Calculated properties

Q: What does DFT (r2SCAN) give for Zn2SnO4 (P4122) with Sb at 1.5×10²¹ cm⁻³ on 12.5% of Sn sites (neutral dopants in a periodic supercell, undoped r2SCAN lattice parameters) (remark: the same calculation in HSE06 missed its lab check)?
A: The SOC-induced change in the optical effective mass (undoped host, rigid-band approximation, same electron concentration) is 0.0 %.

Q: What does PBE0-D3(BJ)/SMD//B3LYP-D4 give for HF2⁻-mediated Ga–O bond scission in the Ga2O3 model cluster GaF2(H2O)-OGa(OH)2(H2O) in water (3 added explicit waters, c(etchant) = 1 mol/L, via initial addition of the new group to the metal) (remark: this method missed its lab check; the metal has fewer neighbors than in many solids, so may react far more easily than its film; the metal may hold too few waters; ωB97M-V's barriers on metals are below measured ones; forms with a further bridge, which can be much lower, were left out)?
A: The largest free energy barrier at 25 °C measured from the reactants or any preceding minimum is 24.0 kJ mol⁻¹ and the log10 of the Eyring rate constant per bond (s⁻¹) at 25 °C and 1 M etchant is 8.6.

Q: What does rev-vdW-DF2 give for lead on the nitrogen site in freestanding monolayer h-BN (remark: the conduction band edge is a weakly bound state; such values missed their lab check)?
A: The (2+/+) thermodynamic transition level below the conduction band edge is 6.26 eV, the (+/0) thermodynamic transition level below the conduction band edge is 3.42 eV and the (0/-) thermodynamic transition level below the conduction band edge is 1.19 eV.

Q: What does r2SCAN+rVV10 give for the etch step (*N)2ZrF2 + HF(g) → (*N)ZrF3 + *NH (HF breaking the Zr-N back bond; once the site has reacted with 1 HF; Zr in place of the reacting Si atom; the site also has a dative bond to *NH; the site also has a dative bond to *NH2) on (0001) surface of β-Si3N4 terminated by NH2 (6.0 nm⁻²) and NH (6.0 nm⁻²) (1.50 nm² surface cell)?
A: The new Zr-F bond length in the product is 1.98 Å and the new N-H bond length in the product is 1.02 Å.

Q: What does RPBE on r2SCAN geometries give for Ir diffusion via vacancies in trimolybdenum silicide (space group Pm-3n, no. 223) (occupying the Mo lattice site, associated with a missing Mo atom) (remark: the same calculation in r2SCAN missed its lab check; an upper bound)?
A: The E_a for diffusion at constant c_v is 1.95 eV.

Task: estimate the optB88-vdW//rev-vdW-DF2 result for the elementary step SiH3CH3* → SiH2CH3* + H* on the Si termination of tetragonal MoSi2(112) at 12.1 nm⁻² O precoverage (surface cell area 1.24 nm²) (remark: the same calculation in rev-vdW-DF2 missed its lab check on clean surfaces' barriers; the layer has a lower arrangement that the search missed; the surface itself rearranges; may include a further rebuilding of the surface; it binds differently on the clean surface).
Answer: difference in gas-referenced transition-state energy between the covered and clean surfaces (covered − clean) 0.60 eV

Task: estimate the DD-r2SCAN result for the Ba–W complex (Ba_Hf–W_Hf) in monoclinic hafnia (ground-state structure at each charge state q) (remark: not checked against measurements).
Answer: V_rel (q = 0) 16.6 Å³, formation energy sensitivity to equibiaxial tensile strain in the (001) plane for the defect with charge 0, ∂E_form/∂ε -255 meV/% and formation energy change per unit tensile strain under [100] uniaxial stress, defect charge 0 -123 meV/%

Task: estimate the r2SCAN-D4/SMD//B3LYP-D4 result for the Ge–Ge bond-breaking reaction of NH4⁺/HF2⁻ with GeH(OH)2-GeH3, a cluster model for germanium, in water (associative reaction path, 1 M etchant as a preformed complex, 3 added explicit waters) (remark: this method missed its lab check).
Answer: Gibbs free energy of the reactant complex relative to the separated reactants at 25 °C 9.9 kJ mol⁻¹, ΔG of TS1 for Ge-F bond formation at 25 °C with respect to the separate reactants 40.6 kJ mol⁻¹, G_rel of the 1st intermediate (adduct, T = 25 °C, referenced to separated reactants) 35.4 kJ mol⁻¹, free energy of the Ge–Ge cleavage transition state TS2 at 25 °C relative to the reactants at infinite separation 127.5 kJ mol⁻¹, Gibbs free energy of the second intermediate (bond cleaved, new group on the central atom) relative to the separated reactants at 25 °C 110.4 kJ mol⁻¹ and ΔG(separated reactants → H-transfer TS3) at 25 °C 107.8 kJ mol⁻¹

Q: What does DFT (r2SCAN) give for gallium interstitial in amorphous La2O3 (charge state q = +1, lowest-energy site per supercell, averaged over supercells) (remark: this method missed its lab check; a learned potential made the glass; charge or spin leaves the guest in some cells)?
A: The distance from Ga to its nearest neighbor is 1.92 Å.

Task: estimate the r2SCAN+rVV10 result for the band of the twist of CH2 bonded to C and N (mixed with the rock of CH3 bonded to C; the lower in wavenumber of 2 such; one mode per cell) at the reacting site before the step O-H* + (O)2Hf(NEtMe)2* → (O)3Hf(NEtMe)* + HNEtMe (earlier: Hf(NEtMe)4 binds at O-H and loses NEtMe as HNEtMe, then the grafted group loses NEtMe as HNEtMe to another O-H) on amorphous SiO2 with a surface OH density of 4.1 nm⁻² (cell area 1.5 nm²) (remark: one small patch, and a learned potential made the glass).
Answer: fraction of the band's vibrational character from the assigned motion 74 %

Q: What does transition-state theory on r2SCAN+rVV10 with PBEsol's prefactor give for a single In adatom at an A step (with a square microfacet) of Hf(0001) (remark: this method missed its lab check on barriers; the slab's magnetism may be an artefact)?
A: The rate constant k(25 °C) per path for hops along the step's lower edge is 320000 s⁻¹, the rate constant k(100 °C) per path for hops along the step's lower edge is 7.9e+06 s⁻¹, the rate constant k(250 °C) per path for hops along the step's lower edge is 3.1e+08 s⁻¹ and the rate constant k(400 °C) per path for hops along the step's lower edge is 2.3e+09 s⁻¹.

Q: What does optB88-vdW on rev-vdW-DF2 geometries give for an ordered monolayer of the thiol C4H10S (R-SH → RS* + ½ H2, R = butyl) on unfunctionalized TiC(100) (coverage 3.57 molecules nm⁻², 1 per surface cell) (remark: not checked against measurements)?
A: The grafting energy per molecule from the vapour onto the ungrafted surface (favourable when negative) is -1.25 eV.

Q: What does TASK give for a Ge dangling bond (backed by three Ge) with added F near the interface of nitrided GeO2 on Ge(001) (0.9 Å into the Ge from interface 2) (remark: one site in one model; shallow levels aren't counted; a lower structure may be missing)?
A: The defect charge stable across the Ge bandgap is 0.00 e.

Task: estimate the r2SCAN+rVV10 result for the ligand transfer F* + CH3COCl → Cl* + CH3COF, which hands Cl to a top Al atom (originally bonded to 3 O and 3 F) on fluorinated α-phase Al2O3(0001) with 15.3 F per square nanometre (1.37 nm² surface cell) (remark: not checked against measurements).
Answer: binding energy of the reactant on the surface before reaction (negative if bound) -0.29 eV and energy of reaction from isolated reactants to desorbed products, with the surface in its most stable structure found 0.98 eV

Q: What does CCSD(T)//ωB97X-D3(BJ) give for the gas-phase protolysis WCl4I + HI → WCl3I2 + HCl (remark: the same calculation in ωB97M-V missed its lab check on transition metals' reaction enthalpies; strong spin-orbit coupling is left out)?
A: The molar reaction enthalpy Δ_rH at T = 298 K is -5.9 kJ mol⁻¹.

Q: What does r2SCAN+rVV10 give for the etch step (*C)3Si• + FNO(g) → (*C)3SiF + NO(g) (the dangling bond taking F from FNO) on (0001) face of 4H-SiC with one hydrogen atom bonded to every surface silicon atom (0.98 nm² surface cell) (remark: on the hexagonally stacked one of this polytype's two terraces)?
A: The zero-point vibrational energy (ZPVE) correction to the pre-reaction adsorption energy is 0.04 eV and the zero-point contribution to ΔE_rxn from separated reactants to separated products is 0.01 eV.

Q: What does DFT (r2SCAN) give for interstitial Sn in Ni3Si (space group Pm-3m) (remark: not checked against measurements; a lower, disordered structure isn't counted; it pushes an atom of Ni off its site)?
A: The Sn defect formation energy (reference: elemental bulk Sn) is 5.28 eV.

Q: What does r2SCAN molecular dynamics give for the recoil ejection of N from the surface of TiN(111), with a full layer of F in the places of the next N (T = 0 K, cell area A = 0.93 nm², E_recoil = 17.59 eV, outward and ⊥ surface, N bound to 6 substrate Ti atoms, height −2.45 Å relative to the topmost atom, single trajectory)?
A: The backward pull on the N atom 37.02 fs into the trajectory is 1.88 eV/Å, the backward pull on the N atom 48.81 fs into the trajectory is 0.91 eV/Å, the backward pull on the N atom 60.76 fs into the trajectory is 0.53 eV/Å and the backward pull on the N atom 77.08 fs into the trajectory is 0.20 eV/Å.

Q: What does HSE06 on r2SCAN+rVV10 geometries give for a CuInP2S6-type monolayer of CuInP2Se6 (P_up state at a biaxial strain of -2%, relaxed from a polar geometry) (remark: not checked against measurements)?
A: The calculated E_gap is 2.14 eV.

Task: estimate the r2SCAN with half a core hole result for an O atom (neighbours Zn at 1.90 Å (which has 4 O), Zn at 1.90 Å (4 O), Zn at 1.91 Å (4 O)) in a-GaZnO (Ga:Zn = 1:2) (non-defective cell, melt-quench realization 3, spectrum broadened by 1 eV, photon energies calibrated using the experimental ZnO peak) (remark: such values missed their lab check; a learned potential made the glass).
Answer: X-ray absorption onset E_onset at the O K edge (0.25 Mb criterion) 531.24 eV, E_centroid (O K-edge XAS, 528–548 eV) 538.79 eV, 1st peak energy in O K-XANES (of 3 peaks) 536.8 eV, O K-edge NEXAFS peak energy (2nd peak out of 3) 539.7 eV and O K-edge photoabsorption peak location (no. 3 of 3) 541.9 eV

Task: estimate the binary-encounter-Bethe (BEB) theory on G0W0 levels//ωB97X-D3(BJ) result for gaseous YF (name: yttrium monofluoride) (remark: not checked against measurements).
Answer: electron collisional ionisation rate coefficient in a Maxwellian plasma with kT_e = 2 eV 2.4e-15 m³/s, electron collisional ionisation rate coefficient in a Maxwellian plasma with kT_e = 3 eV 9.3e-15 m³/s, electron collisional ionisation rate coefficient in a Maxwellian plasma with kT_e = 5 eV 3.1e-14 m³/s and electron collisional ionisation rate coefficient in a Maxwellian plasma with kT_e = 10 eV 8.8e-14 m³/s

Task: estimate the HSE06 ΔSCF on r2SCAN+rVV10 geometries result for an O atom (in CHO2; bonded to C, and to Y of the surface) of reacted HCOOH (split into CHO2 (on Y) and H (on O)) on fluorinated bixbyite Y2O3(111) at a bridging F coverage of 3.1 nm⁻² (surface coverage 0.52 nm⁻²) (remark: not checked against measurements; other products may be lower).
Answer: O 1s binding energy shift relative to O bonded to C in gas-phase HCOOH -1.85 eV

Task: estimate the DFT (r2SCAN) result for Sn substituting for Al at the Σ5 (310)[001] symmetric tilt grain boundary in CsCl-type RhAl (substituting for Al 1.9 Å from the boundary plane, one solute atom per 0.84 nm²) (remark: not checked against measurements).
Answer: ΔE_seg from a substitutional site in bulk RhAl (negative = attractive) -1.10 eV

Task: estimate the r2SCAN on HSE06 geometries result for the N–S complex (N_O–S_O) in beta-gallium(III) oxide (space group C2/m, no. 12) (charge state 0, total spin 1/2, O sites with CN = 3 (avg. O–Ga 1.91 Å) and CN = 3 (avg. 1.87 Å), point group ≈ C1) (remark: this charge is never the stable one).
Answer: net spin magnetization summed over all Ga sites -0.02 electrons, net spin magnetization summed over all N sites 0.85 electrons, net spin magnetization summed over all O sites 0.14 electrons and net spin magnetization summed over all S sites 0.03 electrons